{"formula": "gas-phase reaction AlCl3(NH2Me) → AlCl3 + MeNH2", "xc": "a collision-limit estimate on r2SCAN-D4//PBE0-D3(BJ)", "remark": "not checked against measurements", "maximum possible log10 k∞ at 200 °C, k∞ in s⁻¹": -1.2, "maximum possible log10 k∞ at 300 °C, k∞ in s⁻¹": 2.2, "maximum possible log10 k∞ at 400 °C, k∞ in s⁻¹": 4.5}
{"formula": "bare Mo(110) surface", "case": "bis(cyclopentadienyl)dihydridomolybdenum adsorbed, 1.12 nm² supercell", "xc": "transition-state theory on rev-vdW-DF2//r2SCAN+rVV10", "remark": "this method missed its lab check on desorption; the adsorbed molecule has a nearly broken bond", "Arrhenius activation energy for molecular desorption (250 °C) [eV]": 3.31, "log10 of the rate coefficient for molecular desorption in s⁻¹ at 150 °C": -21.2, "log10 of the rate coefficient for molecular desorption in s⁻¹ at 250 °C": -13.6, "log10 of the rate coefficient for molecular desorption in s⁻¹ at 350 °C": -8.5, "log10 of the rate coefficient for molecular desorption in s⁻¹ at 450 °C": -4.9}
{"formula": "GeH₄ on Ru(0001) bearing a (2×2) quarter layer of O at hcp sites", "case": "coverage 0.99 per nm², reacted: split into GeH3 (on Ru) and H (on Ru), 1 Ge-H bond opened", "xc": "r2SCAN+rVV10", "dispersion component of the adsorption energy from the nonlocal correlation functional [eV]": -0.37}
{"formula": "surface reaction CH₃CCHC(CH₃)O_ads → CH₃CCH_ads + CH₃CO_ads on CoSi₂(111), Si termination", "xc": "harmonic transition-state theory on RPBE//rev-vdW-DF2", "base-10 logarithm of the forward reaction rate constant in s⁻¹ at 200 °C": 5.9, "base-10 logarithm of the forward reaction rate constant in s⁻¹ at 300 °C": 7.0, "base-10 logarithm of the forward reaction rate constant in s⁻¹ at 400 °C": 7.8, "log10(k_rev/s⁻¹) at 300 °C, per site at unit coverages": 4.4}
{"formula": "free-standing (001) slab of polar orthorhombic (Pca21) HfO₂ with 12 cation layers", "case": "c-axis polarization, per 26 Å² cell: 1 extra F⁻ on the positive side, 1 F in place of O on the negative side", "xc": "one-shot HSE06 on r2SCAN+rVV10 orbitals and geometries", "remark": "not checked against measurements", "surface energy σ (mean of both faces, relative to the crystal and free HF and H2O at 0 K) [J m⁻²]": 1.1, "energy with respect to the bulk monoclinic (P21/c) phase and isolated HF and H₂O molecules at 0 K [meV per cation]": 221.1, "E_rel of the parent crystal (reference: bulk monoclinic P21/c) [meV per cation]": 71.9}
{"formula": "a Si dangling bond (backed by three N) with As in place of the Si near the interface of SiO2 on Si3N4", "case": "2.0 Å into the amorphous Si3N4 from interface 1", "xc": "HSE", "remark": "one site in one model", "total spin moment in charge state 0 [μB]": 0.00, "shortest bond length of the As atom, to N, charge state 0 [Å]": 1.831, "IAO charge on the arsenic atom (q = 0) [e]": 1.01}
{"formula": "Ca-for-Ga substitution at the (101̄0) 180° domain wall of wurtzite-structure GaN", "case": "IDB*-type inversion domain wall (zigzag), defect in the -1 charge state, areal defect density 1/99 Å⁻²", "xc": "r2SCAN on r2SCAN+rVV10 geometries", "remark": "not checked against measurements; uncorrected for its images' field, which can attract the wall", "energy of attraction between the defect and the domain wall (negative if they repel) [eV]": 0.195, "energy difference between the two domains (absolute value) [eV]": 0.000}
{"formula": "clean AlN(11-20)", "case": "reaction Si (adatom) + Al (top layer) → Si (top layer) + Al (adatom) (an adatom's exchange into the top layer), 1.07 nm² cell", "xc": "RPBE//r2SCAN+rVV10", "remark": "not checked against measurements", "ΔrE [eV]": -0.36}
{"formula": "CO₂(ads) on bare monoclinic-phase ZrO₂(1̄11)", "case": "non-dissociative adsorption, θ = 0.75 nm⁻²", "xc": "r2SCAN+rVV10", "adsorbate binding energy Eb (more negative = stronger binding) [eV]": -1.39}
{"formula": "anatase (O₂Ti)", "case": "tin-for-titanium substitution", "xc": "HSE", "lowest stable defect charge state [e]": 0.00}
{"formula": "reaction Si(OH)₃-OTi(OH)₃ + H2O (aqueous Si–O cleavage, Ti silicate cluster model)", "case": "3 additional explicit water molecules, pure water, associative mechanism", "xc": "ωB97M-V/SMD//B3LYP-D4", "remark": "this method missed its lab check; includes the metal's uptake of water; the metal may hold too few waters; forms with a further bridge, which can be much lower, were left out", "Gibbs energy change ΔG for forming the prereaction complex from the separated reactants at 25 °C [kJ mol⁻¹]": 2.5, "G(adduct intermediate) − G(separated reactants) at 25 °C [kJ mol⁻¹]": 67.7, "product-complex free energy at 25 °C, referenced to the free reactants [kJ mol⁻¹]": 22.3}
{"formula": "dissociation of adsorbed CH₂CHCHCHO into adsorbed CH₂CHCHCO and H on Rh(211)", "xc": "rev-vdW-DF2", "remark": "this method missed its lab check", "energy barrier for the surface reaction from the adsorbed initial state [eV]": 0.80}